Computed values

At the HISS level, a defect pair of a missing O atom and substitutional Si on the Hf site in HfZrO4 (Pc, #7) (O site, CN = 2 Hf + 1 Zr, ⟨d⟩ = 2.11 Å, M = 0 μB (q = 0) and 1 μB (q = -1), metastable geometry for q = -1) (remark: it has rearranged away from the named sites; the host also self-traps holes; such values missed their lab check) shows a spectral width of the emission at T = 0 K (h⁺ capture, initial q = -1) of 0.53 eV. According to HISS, substitutional Ir on the Zr site in monoclinic ZrO2 (total magnetization (μB): 2 for q = +1, 1 for q = 0) (remark: the spin is unsure; such values missed their lab check) has an emission FWHM at 0 K for electron capture in charge state +1 of 0.56 eV. At the DFT-r2SCAN level, a defect pair of a missing Ga atom and As on the Ga site in zinc-blende GaAs (total magnetization (μB): 0 for q = -1, 1 for q = -2) (remark: such values missed their lab check) shows a spectral width of the emission at T = 0 K (h⁺ capture, initial q = -2) of 0.12 eV. According to DFT-r2SCAN, a defect pair of a native C interstitial and substitutional Cl on the C site in 4H-SiC (P6_3mc, #186) (C(h) site, total magnetization 0 μ_B (q = +1) and 1 μ_B (q = 0), metastable structure at q = +1) (remark: it has rearranged away from the named sites; such values missed their lab check) has a spectral width of the emission at T = 0 K (h⁺ capture, initial q = 0) of 0.42 eV. According to DFT-r2SCAN, O on N's site next to interstitial H in wurtzite GaN (P63mc) (net spin 1 μB at charge +1 and 0 μB at charge 0, in a metastable form at charge +1) (remark: one charge is never the lowest (negative U); the pair isn't bound at some charges; such values missed their lab check) has an emission FWHM at 0 K for electron capture in charge state +1 of 0.53 eV. According to DFT-HSE06, N on O's site in HfO2 (Pca21) (on the O site with 3 Hf neighbours at a mean 2.10 Å, net spin 1 μB at charge +2 and 0 μB at charge +1, in a metastable form at charge +2) (remark: such values missed their lab check) has an emission FWHM at 0 K for electron capture in charge state +2 of 0.56 eV. At the HISS level, substitutional Cd on the Mg site in B1 MgO (total magnetization (μB): 1 for q = +1, 0 for q = 0) (remark: such values missed their lab check) shows an emission FWHM at 0 K for electron capture in charge state +1 of 0.68 eV. At the HISS level, substitutional Au on the Ga site in beta-Ga2O3 (6-coordinate Ga site, mean Ga–O bond length 2.00 Å, spin-only moments 1 μB (charge +1) and 0 μB (charge 0)) (remark: such values missed their lab check) shows an emission FWHM at 0 K for electron capture in charge state +1 of 0.62 eV. At the HISS level, interstitial W in α-Al2O3 (R-3c) (net spin 0 μB at charge +4 and 1 μB at charge +3) (remark: the same atoms are lower as another defect; a lower electronic state was found; one charge is never the lowest (negative U); the spin is unsure; it has rearranged away from the named sites; such values missed their lab check) shows an emission FWHM at 0 K for electron capture in charge state +4 of 0.63 eV and a spectral width of the emission at T = 0 K (h⁺ capture, initial q = +3) of 0.64 eV. According to HISS, an interstitial H atom in zinc-blende BN (total magnetization (μB): 0 for q = +1, 1 for q = 0) (remark: such values missed their lab check) has an emission FWHM at 0 K for electron capture in charge state +1 of 0.69 eV and a spectral width of the emission at T = 0 K (h⁺ capture, initial q = 0) of 0.67 eV. According to DFT-r2SCAN, substitutional vanadium on the Zn site in zinc-blende ZnS (F-43m, #216) (total magnetization (μB): 2 for q = +1, 3 for q = 0) (remark: such values missed their lab check) has an emission FWHM at 0 K for electron capture in charge state +1 of 0.25 eV and a spectral width of the emission at T = 0 K (h⁺ capture, initial q = 0) of 0.25 eV. At the DFT-HSE06 level, a defect pair of Si on the N site and substitutional B on the Si site in beta-Si3N4 (3-coordinate N site, mean N–Si bond length 1.73 Å, spin-only moments 0 μB (charge 0) and 1 μB (charge -1)) (remark: the same atoms are lower as another defect; one charge is never the lowest (negative U); such values missed their lab check) shows a spectral width of the emission at T = 0 K (h⁺ capture, initial q = -1) of 0.45 eV. At the DFT-r2SCAN level, a defect pair of a substitutional Sn dopant and a substitutional N dopant in diamond cubic Si (total magnetization (μB): 0 for q = +1, 1 for q = 0) (remark: such values missed their lab check) shows an emission FWHM at 0 K for electron capture in charge state +1 of 0.05 eV. At the DFT-r2SCAN level, a vacancy of Si next to interstitial H in alpha-quartz SiO2 (P3221) (net spin 1 μB at charge 0 and 0 μB at charge -1, in a metastable form at charge -1) (remark: such values missed their lab check) shows an emission FWHM at 0 K for electron capture in charge state 0 of 0.56 eV. According to DFT-HSE06, substitutional Ge on the La site in hexagonal La2O3 (P-3m1, #164) (total magnetic moment 1 μB for q = 0 and 0 μB for q = -1, metastable configuration at q = 0) (remark: one charge is never the lowest (negative U); such values missed their lab check) has an emission FWHM at 0 K for electron capture in charge state 0 of 0.53 eV. At the DFT-r2SCAN level, substitutional vanadium on the Hf site in tetragonal HfSiO4 (I4_1/amd, #141) (total magnetization (μB): 2 for q = -1, 3 for q = -2) (remark: such values missed their lab check) shows a spectral width of the emission at T = 0 K (h⁺ capture, initial q = -2) of 0.53 eV.